Simulation summary

crystal	space group	method	bulk modulus [GPa]
LiNbCl3	P63/mmc	SevenNet-l3i5 (machine-learned potential)	24
NbTa5C6	P-3m1	PET-OMAD-S (machine-learned potential)	301